Simulation summary

- (SrxCa1−x)2SiO4 (x = 0.875) (#14), random solid solution: r²SCAN formation energy per atom -3.29 eV/atom
- Al0.867Rh0.133P (F-43m), random alloy: r²SCAN formation energy per atom -0.62 eV/atom
- Hf(S1−xSex)2 (x = 0.3705) (#164), random solid solution: r²SCAN+rVV10 formation energy per atom -1.71 eV/atom
- Nb1−xAux (x = 0.25) (#229), random solid solution: r²SCAN formation energy per atom -0.05 eV/atom
- CsNi2F6 (Fd-3m): r²SCAN formation energy per atom -2.40 eV/atom
- Ta2Te2Se (#12): r²SCAN+rVV10 formation energy per atom -0.58 eV/atom
- LaNi2Si2 (#139): r²SCAN formation energy per atom -0.78 eV/atom
- SrxCa1−xWO4 (x = 0.1) (#88), random solid solution: r²SCAN formation energy per atom -2.88 eV/atom
- VxMn1−xB2 (x = 0.5) (#191), random solid solution: r²SCAN formation energy per atom -0.52 eV/atom
- Mg2VBr6 (#162): r²SCAN+U+rVV10 formation energy per atom -1.54 eV/atom
- Sr(InxY1−x)2O4 (x = 0.75) (#62), random solid solution: r²SCAN formation energy per atom -2.58 eV/atom
- NiSi0.5Ge0.5 (Pnma), random alloy: r²SCAN formation energy per atom -0.36 eV/atom
- Co2MnGa0.5Sb0.5 (#225), random solid solution: r²SCAN formation energy per atom -0.20 eV/atom
- Ti5TaC5 (C2/m): r²SCAN formation energy per atom -0.94 eV/atom
- CoSnBr6 (#15): r²SCAN+U+rVV10 formation energy per atom -0.73 eV/atom
- CaRhB (#129): r²SCAN+rVV10 formation energy per atom -0.51 eV/atom
- ScxMn1−xSe (x = 0.75) (#225), random solid solution: r²SCAN formation energy per atom -1.57 eV/atom
- RuAl1−xScx (x = 0.5) (#221), random solid solution: r²SCAN formation energy per atom -0.62 eV/atom
- AlxHf1−xB2 (x = 0.75) (#191), random solid solution: r²SCAN formation energy per atom -0.23 eV/atom
- GaxSc1−xTaO4 (x = 0.35) (#13), random solid solution: r²SCAN formation energy per atom -3.19 eV/atom
- Sc0.5Y0.5B12 (#225), random solid solution: r²SCAN formation energy per atom -0.24 eV/atom
- LaTe2S (Cmcm): r²SCAN+rVV10 formation energy per atom -1.50 eV/atom
- Ti3O5 (trititanium pentaoxide) (#13): r²SCAN+U formation energy per atom -3.22 eV/atom; vs measured: Ti3O5 (α): formation enthalpy = -2456 kJ/mol (298 K)
- LaTi2O5 (#59): r²SCAN formation energy per atom -3.44 eV/atom